NNb [#225] (under equibiaxial tensile strain in the (110) plane, relaxed along the normal) was studied in DFT-PBEsol (remark: in r2SCAN the structure is unstable, or nearly so, even before it's strained), where its average in-plane true stress at 24% biaxial strain equals 58.6 GPa, its average in-plane true stress at 26% biaxial strain equals 59.1 GPa, its average in-plane true stress at 28% biaxial strain equals 59.0 GPa, its average in-plane true stress at 30% biaxial strain equals 58.7 GPa and its average in-plane true stress at 32% biaxial strain equals 57.9 GPa.
Within ωB97M-V/SMD//B3LYP-D4 with no outer waters, aqueous [Cd(C2H5O7P2)(H2O)4]⁻ (octahedral, singlet, ligand bound by 2 phosphoryl O, protonated at alcohol O and phosphoryl O; ligand, in any protonation state: 1-hydroxyethane-1,1-diphosphonate) is found to have a highest occupied molecular orbital (HOMO) energy of -9.239 eV, an E_LUMO (possibly a diffuse state) of 0.532 eV, an implicit-solvent free energy of solvation of -470.4 kJ mol⁻¹ and a dipole moment (origin at the center of mass) of 22.69 D.
Within dielectric-dependent r2SCAN hybrid on r2SCAN geometries, Ge replacing Si at an edge-type threading dislocation with an a-type Burgers vector in CSi [#186] (polytype 4H, 1/3⟨11-20⟩(1-100) slip system, ξ = [0001], minimum-energy core among those found, linear defect density of 1 per 10.1 Å) (remark: the same calculation in r2SCAN missed its lab check in Si; may not be converged with the cell's size; a better reconstructed core would probably bind less) is found to have a dislocation binding energy of the defect with charge 0, positive if attractive of 0.51 eV.
Within r2SCAN+rVV10, the band of the bend of NH bonded to Al and Hf (mixed with the Al-N stretch of NH2 bonded to Al; the higher in wavenumber of 2 such; one mode per cell) at the reacting site after the step N-H* + N-Hf(NH2)3* → (N)2Hf(NH2)2* + NH3 (earlier: HfCl4 binds at N-H and loses Cl as HCl, then NH3 replaces the grafted group's Cl with NH2, releasing HCl (three times)) on AlN(10-10), with one NH2 on each top Al and one H on each top N (0.9 nm² cell) (remark: not checked against measurements; the product may have lower forms) is found to have an IR intensity per cell with the field normal to the surface of 12 km/mol.
Within DD-PBE0 on HSE06 geometries, Mn_Hf in HfO4Si [#141] (charge +2, spin 5/2, about Cs symmetry, nucleus: Hf with 8 O at 2.07 to 2.34 Å, 3.37 Å from the atom with the most spin) is found to have a Voronoi atomic spin population ρ of 0.001 electrons.
An O atom (bonded to 1 In and 3 Zn; 3.64 Å from the defect) at interstitial H (charge +1; as a hydroxyl; nearest metals Ga at 2.4 Å, Zn at 2.6 Å, In at 2.7 Å, Ga at 3.2 Å and Zn at 3.3 Å) in amorphous InGaZnO4 of low density (4.75 g/cm³) was studied in HSE06 on r2SCAN geometries (remark: such values missed their lab check; a learned potential made the glass; includes a lasting rearrangement of the glass), where its ¹⁷O NMR quadrupolar coupling parameter C_Q equals -3.06 MHz.
Within transition-state theory on rev-vdW-DF2//r2SCAN+rVV10, the etch step (*O)SiCl3 + HCl(g) + H2O(g) → *OH + H2O(g) + SiCl4(g) (HCl breaking the last Si-O back bond, with H2O as the proton's relay; once the site has reacted with 1 HCl) on α-quartz SiO2(0001) with 9.7 geminal silanols per nm² (1.44 nm² cell) (remark: r2SCAN+rVV10 missed its lab check on barriers; a higher saddle may lie on the way; a proton is already shared or passed in the adsorbed state) is found to have a log10(k/s⁻¹) for barrier crossing from the adsorbed state at 250 °C of 2.4 and a log10(k/s⁻¹) for barrier crossing from the adsorbed state at 600 °C of 7.2.
Within rev-vdW-DF2, the reaction CCHCCCHCHCC* → CHCCCHCHCC* + C* on Rh(100) (remark: close to its periodic image, so may depend on the cell's size) is found to have a length of the breaking C-C bond at the TS of 1.87 Å, a magnitude of the imaginary vibrational wavenumber at the saddle point, slab kept rigid of 293 1/cm, a net atomic Bader charges summed over the adsorbate in the transition state of -1.27 e and a ΔE_ZPE‡ for the forward reaction of -0.04 eV.
Within DFT (r2SCAN), a Zn atom (bonded to 5 O; 3.04 Å from the defect) at interstitial H (charge -1; as a hydroxyl; nearest metals Zn at 2.5 Å, Ga at 2.5 Å, Zn at 2.6 Å, Zn at 2.7 Å and Zn at 3.0 Å) in a-Ga-Zn-O (cation ratio Ga:Zn = 1:2) (remark: such values missed their lab check; a learned potential made the glass; metals trap two of the electrons, and in HSE06 such forms are almost never as stable as charge +1; includes a lasting rearrangement of the glass) is found to have a QCC C_Q for Zn-67 of 21.2 MHz and a quadrupole asymmetry parameter η of 0.12.
Within DD-PBE0 on HSE06 geometries, the Fe_Ga-Be_i associate in wurtzite GaN [#186] (charge +2, spin 5/2, about Cs symmetry, nucleus: Ga with 4 N at 1.93 to 1.95 Å, 3.21 Å from the atom with the most spin, mean of 2 alike) is found to have a ⁶⁹Ga nuclear quadrupole coupling eQV_zz/h of -6.70 MHz and a Voronoi atomic spin population ρ of 0.011 electrons.
Within hybrid DFT (HSE06), Ti_Al in ordered Ga0.875Al0.125As [#216] (alloy with an ordered atomic arrangement) is found to have a Ti–As nearest-neighbour bond length for charge +1 of 2.46 Å, an off-centre displacement of the Ti atom at charge +1 of 0.06 Å, a Ti–As nearest-neighbour bond length for charge -1 of 2.53 Å and an off-centre displacement of the Ti atom at charge -1 of 0.00 Å.
GaAlAs2 (P-4m2) with Si on 3.12% of the Al sites (3.4×10²⁰ cm⁻³) (ordered alloy, periodic array of neutral dopants, at the undoped r2SCAN lattice, no spin-orbit coupling) was studied in LAK on r2SCAN geometries (remark: not checked against measurements; the sampled k-points may miss some valleys), where its Fermi level position above the CBM (pristine host, same electron density, compensating jellium) equals 0.313 eV.
Within rev-vdW-DF2 on r2SCAN+rVV10 geometries, the reaction Ti-O + H2 → Ti-H + H-O of one molecule with one Ti-O bond in SrTiO3 (amorphous) (for one 1.98 Å Ti–O bond chosen for a low-energy transition state, attacked Ti bonded to 5 O, leaving O bonded to 3 Ti and 1 Sr at 96°, 107° and 156° to that bond) (remark: barely checked against measurements; a learned potential made the glass; other bonds change too; probably about 0.2 eV too low, to judge by coupled cluster on molecules; the search is unsure in glasses with a metal; reducing the cations instead may be far more favourable; the attacked bond doesn't fully break) is found to have a transition-state energy relative to the gas-phase molecule and pristine glass of 0.85 eV.
Within harmonic transition-state theory on rev-vdW-DF2, the reaction SiH(CH3)3* → Si(CH3)3* + H* on Ru(0001) precovered with 3.1 Me-amd per nm² (1.59 nm² cell, Me-amd: N,N'-dimethylacetamidinate) (remark: this method missed its lab check on clean surfaces' barriers; the barrier may be too high, as the path starts above the reactants' lowest state; may be too fast, as any rise to the separated fragments isn't counted) is found to have a log10 k_fwd (s⁻¹) at 200 °C of -2.3, a log10 k_fwd (s⁻¹) at 300 °C of -0.2, a log10 k_fwd (s⁻¹) at 400 °C of 1.2 and a log₁₀ of the reaction probability per gas-surface collision at 300 °C, without blocking by the layer of -12.9.
The reaction B-C + CH3OH → B-OCH3 + H-C of one molecule with one B-C bond in amorphous SiBCN with 8 at.% H (Si28B24N54C8H10 model) (for a single 1.64 Å bond selected for its low transition-state energy, attacked B coordinated by 1 N and 2 C, leaving C by 2 B and 2 Si at 91°, 117° and 121° to that bond) was studied in r2SCAN+rVV10 (remark: the glass is a bond-switching model; this glass's gap and easiest reactions may be those of defects; the molecule splits at another bond first), where its ΔZPE of reaction (vs. free molecule + bare glass) equals 0.13 eV.
an O vacancy with added N near the interface of orthorhombic Hf0.5Zr0.5O2(100) on amorphous Al2O3 (0.7 Å into the amorphous Al2O3 from interface 1) was studied in DFT (r2SCAN) (remark: one site in one model; a lower structure may be missing; the passivant doesn't stay bonded at the defect; not checked against measurements), where its binding energy (positive if bound) relative to a free N atom (Fermi level at the VBM of orthorhombic Hf0.5Zr0.5O2) equals 3.41 eV.
Pt_Si–H complex near the interface of HfO2/SiO2 on Si0.75Ge0.25(001) strained to Si (3.1 Å into Si0.75Ge0.25 from interface 1 (top (001) face of Si0.75Ge0.25, in contact with SiO2)) was studied in DFT (r2SCAN) (remark: one site in one model; one charge is only metastable; not checked against measurements), where its Fermi level position above the Si0.75Ge0.25 VBM where the stable charge state changes between +1 and 0 equals -0.15 eV.
Within optB88-vdW//rev-vdW-DF2, the reaction Si2H6* → 2 SiH3* on Ru/Si-terminated CsCl-type RuSi(110) precovered with 12.3 F per nm² (in-plane cell area 0.97 nm²) (remark: not checked against measurements; the surface itself rearranges; the layer rearranges into a lower form than its reference; an adsorbed state may be short-lived; it may split as it lands; the layer has a lower arrangement that the search missed; may include a further rebuilding of the surface) is found to have a Δ_rE for separately adsorbed species of 0.24 eV.
the aqueous oxidation of the Ge-Ge bond of Ge(OGeH3)3-GeH3 (a cluster model of germanium under its native oxide) by HO2⁻ (3 additional explicit water molecules, 1 M etchant, stepwise oxidation, alternative to the lowest pathway found) was studied in ωB97M-V/C-PCM//B3LYP-D4 (remark: this method missed its lab check; rough, as a constrained structure stands in for a saddle; ωB97M-V's barriers for Ge and SiGe are far above those from measured etch rates), where its ΔG‡ at 25 °C (maximum rise in G from the reactants or any prior minimum) equals 76.9 kJ mol⁻¹.
Within r2SCAN+rVV10, polar orthorhombic (Pca21) ZrO2 with Pr on 12.5% of the cation sites and compensating vacancies on 3.12% of the O sites (stress-free, one quasi-random Zr28Pr4O62 cell) (remark: the polar phase is strongly distorted) is found to have a one third of the trace of the static dielectric tensor at fixed strain of 29.9, a clamped static relative permittivity along a (long axis) of 23.3, a b-axis static k value at fixed strain of 30.5 and an ε_33^S (static, polar axis c) of 35.9.
Ni(CO)4 adsorbate on delta-Ni2Si(100) indexed with b < a < c, Ni termination, precovered with I at 4.8 nm⁻² (in-plane cell area 1.05 nm²) was studied in RPBE//rev-vdW-DF2 (remark: the same calculation in rev-vdW-DF2 missed its lab check on clean surfaces; the layer rearranges into a higher form than its reference, and a lower one may exist; it may split as it lands; an adsorbed state may be short-lived), where its change in adsorbate binding energy from the clean surface (positive = weakened, negative = strengthened) equals 1.32 eV.
The [010]-oriented step edge on the (100) face of Pt [#225] (no reconstruction, monolayer-high, from the (701) vicinal surface with 13.7 Å wide terraces) was studied in r2SCAN+rVV10 on rescaled PBEsol geometries (remark: rough, as it depends on the slab's thickness; such dipoles came out smaller than the few measured ones), where its electric dipole moment of one repeat length of step (positive for work function change ΔΦ < 0) equals 0.201 D.
formation of cyclo[CH(SiI2)CHCHCHCH]* and I* from cyclo[CH(SiI3)CHCHCHCH]* on the CoSi2(110) facet with Co/Si termination was studied in harmonic transition-state theory on RPBE//rev-vdW-DF2 (remark: DFT didn't follow the whole path), where its log10 k_fwd (s⁻¹) at 200 °C equals 5.2, its log10 k_fwd (s⁻¹) at 300 °C equals 6.6, its log10 k_fwd (s⁻¹) at 400 °C equals 7.6, its log10(k_rev/s⁻¹) at 300 °C, per site at unit coverages equals -1.5 and its log₁₀ of the surface reaction probability per collision from the gas phase at 300 °C equals -15.0.
Within r2SCAN on r2SCAN+rVV10 geometries, a C atom (in C5H7O2, which has no bond to the surface; bonded to O and 2 C; one of 2 alike) of reacted acetylacetone (enol) (split into C5H7O2 (with no bond to the surface) and H (on N)) on β-Si3N4 (10-10) facet functionalized with NH2 at 4.5/nm² and NH at 4.5/nm² (0.76 nm⁻² coverage) (remark: other products may be lower) is found to have an initial-state Bader charge of C (no core hole) of 0.82 e, a q_Bader(C) with the core hole (hole charge included) of -0.30 e and a screening electrons gained by the adsorbate with the core hole (Bader count, which overstates charge transfer) of 0.13.